First-principles data

[r2SCAN with spin-orbit coupling] rhombohedral Tl3SbS3 in R3m: VBM spin splitting (r2SCAN) = 0.000 meV, r2SCAN-calculated Rashba SOC parameter α of the VB edge = 0.02 eV Å, conduction-band-edge spin splitting calculated with r²SCAN = 496 meV, valley splitting energy at the top of the valence band with the r2SCAN meta-GGA = 0.000 meV
[r2SCAN] hexagonal MgFeP in P-62m: heat of formation = -0.42 eV atom⁻¹
[r2SCAN+D4] Si3H8O(OH)2 in P1: heat of formation = -0.71 eV atom⁻¹
[PBE] tetragonal neodymium oxybromide (NdOBr) in P4/nmm: ρ_calc = 5.40 g/cc, energy above the convex hull of competing phases = -107 meV/atom
[r2SCAN] orthorhombic NaYThS4 in I2_12_12_1, ISPIN = 1: ρ_calc = 5.16 g/cc, cohesive energy = 5.43 eV atom⁻¹
[r2SCAN] tetragonal MgAu6Sb in P4/mmm: heat of formation = -0.16 eV atom⁻¹
[r2SCAN] trigonal Sc3Cu2Sn3 in P3m1, ISPIN = 1: ρ_calc = 5.96 g/cc, cohesive energy = 4.26 eV atom⁻¹, Fermi-level density of states = 0.26 per eV per atom
[r2SCAN] LiAlH4 in I41/a: high-frequency dielectric constant ε∞ (r2SCAN) = 3.77